Simulation summary

Sn4In2CuAg9 [No. 8], +1% axial strain in the [100] direction / DFT-PBEsol / maximum first-shell Cu–neighbour separation r_max 3.372 Å / mean transverse strain ε_trans -0.333 %
spinel tin nitride [No. 227] / DFT-r2SCAN (remark: without LO-TO splitting) / ω_max(Γ) 740 cm⁻¹
Co7Zr4Ge6 [No. 229], uniaxially strained by +3% along [001], zero transverse strain / MACE-MPA-0 (machine-learned potential) / E(ε) − E(0) 10.25 meV atom⁻¹ / σ_uniaxial (tensile > 0) 7.293 GPa
Na2Pd3Se4 [Fddd] / RPBE / E_form -0.56 eV atom⁻¹
Ni2Na2CS [No. 99] / PET-MAD-S 1.6 (machine-learned potential) (remark: doubtful: it relaxed to a cell whose proportions differ from the given one's by over 8%) / average volume per atom 18.1 Å3/atom
B2 nickel monoaluminide / DFT-r2SCAN / DOS near EF (about ±0.2 eV) 0.401 states/eV per atom / mean carrier speed at the Fermi energy 7.551 10⁵ m/s / energy relative to the CuPt-type phase -275.1 meV atom⁻¹
potassium arsenite [No. 166] / DFT-PBEsol / D_calc 4.307 g/cm³ / average nearest-neighbor distance ⟨dNN⟩ 2.327 Å / lattice constant a 3.275 Å / length of lattice vector c 18.18 Å / mean distance between the arsenic site and the 6 closest atoms 2.214 Å
Ti3SrBa2O9 [No. 123], -3% axial strain in the [100] direction / DFT-r2SCAN / computed Eg^dir 2.362 eV
Al4SbAs3 [No. 215] / GFN1-xTB (tight binding) (remark: without LO-TO splitting) / ω_max(Γ) 363 cm⁻¹
V2Hf3Se10 [No. 164], +3% biaxial strain parallel to (0001), zero out-of-plane strain / PBE+D3(BJ) / direction-averaged in-plane stress σip (positive for tension) 4.562 GPa
Na3NbO8 [I-42m] / DFT-PBE / computed Eg^dir 2.810 eV
TaYCa2F12 [No. 21] / PET-MAD-S 1.6 (machine-learned potential) / softest optical mode frequency at q = 0 (negative if unstable) -41.90 cm⁻¹
InAg2Lu [No. 225] / DFT-PBE / average volume per atom 20.9 Å3/atom
IrCo4Si10 [No. 12] / MACE-MPA-0 (machine-learned potential) / softest optical mode frequency at q = 0 (negative if unstable) 79.78 cm⁻¹
TiGe2O6 [No. 5] / DFT-PBEsol / G_Hill 15.01 GPa / Young's modulus (Voigt–Reuss–Hill average) 36.07 GPa / longitudinal wave speed cL in a polycrystal 3.389 km s⁻¹ / transverse sound velocity vt of the polycrystalline aggregate 2.071 km s⁻¹ / Debye temperature ΘD from the average sound velocity 274.6 K
NbHfCN [No. 160] / PET-OMat-S (machine-learned potential) / average volume per atom 11.7 Å3/atom